DFT results

## fluorinated α-Al2O3(1-102) with 8.2 terminal and 8.2 bridging F per nm², etch step *AlF + *O + HF(g) + H2O(g) → *AlF-F + *O-H + H2O(g), where F is shared with Al (HF splitting its H-F bond over AlF and O, with H2O as the proton's relay), at a site with one Al that starts bonded to O at 1.83, O at 1.85, O at 1.88, O at 1.94, O at 2.00 and F at 1.93 Å, 1.22 nm² cell
r2SCAN+rVV10 results
remark: other bonds change too; the surface is metastable, as it has a lower form
ΔZPE of reaction (isolated reactants to isolated products): 0.13 eV

## H-terminated diamond(111) with one H per top C atom, etch step (*C)3CH + I(g) → (*C)3C• + HI(g) (I• taking H), lateral cell area of 0.88 nm²
r2SCAN+rVV10 results
remark: without the halogen atom's spin-orbit coupling
ΔZPE of reaction (separated reactants → separated products): -0.20 eV

## hydrogenated amorphous silicon carbon nitride (SiCN:H) with 21 at.% H (model composition Si46N32C26H28), reaction Si-H + H2 → Si-H + H2 of one molecule with one Si-H bond, for cleavage of one typical Si–H bond of length 1.49 Å, Si center bound to 1 H, 2 N and 1 C, departing H bound to 1 Si
r2SCAN+rVV10 results
remark: the glass is a bond-switching model; this glass's gap and easiest reactions may be those of defects; an exchange, so it measures only a rearrangement of the glass
zero-point contribution to the reaction energy (referenced to the isolated molecule and the empty glass, by-product in the gas phase): 0.00 eV

## amorphous Ta2O5 with 4.7 OH per nm², reaction O-H* + O-TiCl3* → (O)2TiCl2* + HCl (later ligand exchange; following O-H* + TiCl4 → O-TiCl3* + HCl; the grafted Ti is bonded to two O and one OH of the surface), 1.27 nm² cell
r2SCAN+rVV10 results
remark: may be largely strain; one patch of a glass that a learned potential made
ΔE_ZPE of the reaction, with the products at infinite separation: -0.13 eV

## ZrF4(100) in the β phase, ligand transfer F* + Al(C2H5)3 → C2H5* + AlF(C2H5)2, which hands C2H5 to a top Zr atom (originally bonded to 6 F), lateral cell area of 1.54 nm²
r2SCAN+rVV10 results
remark: the product has a lower form
ΔZPE of reaction (separated reactants → separated products): -0.01 eV

## otherwise clean Si(001)-(2×1) surface whose top layer is Ge, reaction CH2* → CH* + H* (decomposition of an adsorbed fragment; the group's H moves to a surface Ge atom that is three or more bonds from its site) bridging neighbouring atoms of two dimers in one row (Ge and Ge), periodic cell with a 2.36 nm² cross section
r2SCAN+rVV10 results
remark: a state with two lone dangling bonds may have a lower, spin-polarized form; the surface rearranged as it relaxed
zero-point correction to the reaction energy: -0.14 eV

## β-Si3N4(10-10) with surface group densities of 4.5 nm⁻² for NH2 and 4.5 nm⁻² for NH, etch step (*N)3Si(NH2) + HF(g) + HF(g) → (*N)3SiF + HF(g) + NH3(g) (HF replacing NH2, with a second HF as the proton's relay), periodic slab with a lateral area of 1.32 nm²
r2SCAN+rVV10 results
ΔZPE of reaction (isolated reactants to isolated products): 0.02 eV

## H-covered Ge(110) surface, apart from the reacting sites, reaction GeH3SiH3(g) → GeH3* + SiH3* (dissociative adsorption) at two bonded surface atoms (bare Ge and bare Ge), 1.36 nm² slab cell
r2SCAN+rVV10 results
remark: other bonds change too; the product isn't quite the equation's
ZPE(product) − ZPE(separated reactants): -0.02 eV

## bare tetragonal W2N(001), of the β-Mo2N type, etch step CCl4(g) → C (on 5 W) + 4 Cl (each on 2 W) (CCl4 breaking its C-Cl bond), lateral cell area of 1.46 nm²
r2SCAN+rVV10 results
remark: the surface is metastable, as it has a lower form
ZPVE correction to ΔE_rxn (product relative to separated reactants): -0.01 eV

## non-crystalline SnO2, reaction Sn-O + CH3OH → Sn-OCH3 + H-O of one molecule with one Sn-O bond, attack at the Sn of one SnO6 unit, 2.13 Å bond taken as typical, leaving O shared by 3 Sn at 99° and 105° to this bond
r2SCAN+rVV10 results
remark: a learned potential made the glass; other bonds change too; the molecule falls apart with no barrier; the attacked bond doesn't fully break; includes a lasting rearrangement of the glass
zero-point contribution to the energy of reaction (referenced to the isolated molecule and pristine glass): 0.13 eV